Calculated properties

## VMn$_{11}$Ga$_2$Al$_2$ [R$\bar{3}$m, rhombohedral]
r2SCAN results
elastic constant (C11): 202 GPa
elastic constant (C12): 55.3 GPa
elastic constant (C13): 26.4 GPa
elastic constant (C33): 228 GPa
elastic constant (C44): 47.6 GPa
elastic constant (C14): 35.7 GPa

## Pd$_3$PtCu$_2$ [Cmmm, orthorhombic]
r2SCAN results
states at the Fermi level per eV per atom of its element (Pd 4d): 1.13
states at the Fermi level per eV per atom of its element (Pt 5d): 1.42
states at the Fermi level per eV per atom of its element (Cu 3d): 0.34

## BaAgSi [P2$_1$3, cubic]
r2SCAN results
interband ε2 (0.5 eV): 62
interband ε2 (0.75 eV): 38
interband ε2 (1 eV): 6.3
interband ε2 (1.25 eV): 6.0
interband ε2 (1.5 eV): 14
interband ε2 (2 eV): 16

## CaNb$_2$Ru$_3$ [P4/mmm, tetragonal]
r2SCAN results
mean Bader charge (Ca): 1.24 e
mean Bader charge (Nb): 1.26 e
mean Bader charge (Ru): -1.25 e